Calculated properties

## a-InGaO (In:Ga = 2:1), In atom (bonded to 6 O at 2.07 to 2.37 Å), pristine, quenched model 8
r2SCAN with semicore states results
remark: such values missed their lab check, which had only other elements; a learned potential made the glass
¹¹⁵In quadrupolar coupling constant C_Q: -198 MHz

## a-InZnO (In:Zn = 1:1), In atom (bonded to 5 O at 2.08 to 2.27 Å), pristine, quenched model 6
r2SCAN with semicore states results
remark: such values missed their lab check, which had only other elements; a learned potential made the glass
¹¹⁵In quadrupolar coupling constant C_Q: -177 MHz